First-principles data

Task: estimate the r2SCAN+rVV10 result for Pm-3m FeCo(110) on P-6m2 MoP(0001).
Answer: work of separation per unit area 4.92 J/m², d_min (film–substrate) 2.42 angstrom and work function of FeCo minus that of MoP 0.792 eV

Q: What does r2SCAN+rVV10 give for Pm-3m KZnF3(110) on Fm-3m CeO2(110)?
A: The work of separation per unit area is 0.890 J/m², the d_min (film–substrate) is 2.41 angstrom and the interfacial dipole is 1.88 eV.

Q: What does r2SCAN+rVV10 give for Fd-3m LaPt2(100) on F-43m InP(100) (remark: this method failed a lab check: work of separation)?
A: The work of separation per unit area is 2.12 J/m².

Q: What does r2SCAN+rVV10 give for cubic SrTiO₃(100) covered by rhombohedral NaTmS₂(101̄4)?
A: The work of separation per unit area is 1.75 J/m², the d_min (film–substrate) is 2.38 angstrom and the interfacial dipole is 0.421 eV.

Task: estimate the r2SCAN+rVV10 result for hexagonal Hf(0001) covered by hexagonal Zr(0001), lattice match 3.
Answer: work of separation per unit area 3.75 J/m², d_min (film–substrate) 2.86 angstrom and work function of Zr minus that of Hf -0.218 eV

Task: estimate the r2SCAN+rVV10 result for hexagonal WC(101̄1) covered by orthorhombic Ru₄Si₃(001).
Answer: work of separation per unit area 4.92 J/m², d_min (film–substrate) 1.99 angstrom and work function of Ru₄Si₃ minus that of WC 0.344 eV

Task: estimate the r2SCAN+rVV10 result for P63/mmc Mg(0001) on F-43m BP(110) (remark: this method failed a lab check: work of separation).
Answer: work of separation per unit area 1.80 J/m²

Task: estimate the r2SCAN+rVV10 result for hexagonal VP(101̄0) covered by bcc Nb(110).
Answer: work of separation per unit area 4.26 J/m², d_min (film–substrate) 2.40 angstrom and work function of Nb minus that of VP -0.118 eV

Task: estimate the r2SCAN+rVV10 result for Pnma K2SO4(100) on F-43m ZnSe(110).
Answer: work of separation per unit area 0.352 J/m², d_min (film–substrate) 2.00 angstrom and interfacial dipole -1.70 eV

Q: What does r2SCAN+rVV10 give for monoclinic Mg₃P₂O₈(011) covered by monoclinic HfZrO₄(102̄) [ferroelectric hafnia (210)]?
A: The work of separation per unit area is 1.16 J/m², the d_min (film–substrate) is 1.88 angstrom and the interfacial dipole is 0.0977 eV.

Q: What does r2SCAN+rVV10 give for NiAl(110) on a N-terminated Ta₂N(1̄21̄1) substrate?
A: The interface separation energy is 3.11 J/m², the work of adhesion (limited to the metal's work of cohesion) is 3.11 J/m², the Young contact angle θY is 56.1 ° and the interfacial distance is 1.31 angstrom.

Task: estimate the r2SCAN+rVV10 result for P-6m2 WC(10-11) on C2/c Y2SiO5(20-1), fit 2 (remark: this method failed a lab check: work of separation).
Answer: work of separation per unit area 1.51 J/m²